formula, case, theory, remark, "adsorption energy prior to reaction, negative for binding [eV]", "reaction energy after desorption of the gaseous product, relative to the separated reactants [eV]", "overall reaction energy at the best site found, separated reactants to separated products [eV]", "pre-desorption reaction energy, from separated reactants to adsorbed products [eV]", energy required to desorb the gaseous product [eV]
"alpha-cristobalite SiO₂ (101) surface, single silanol coverage 4.9 /nm²", "reaction O-SiMe3* + MgCp2 → O-Mg(C5H5)* + Si(C5H5)Me3 (inhibitor's displacement; following O-H* + SiMe3(NMe2) → O-SiMe3* + HNMe2; the grafted Si is bonded to one O of the surface), 1.63 nm² cell", ωB97M-V//r2SCAN+rVV10, not checked against measurements, -0.95, 0.53, 0.45, -0.27, 0.80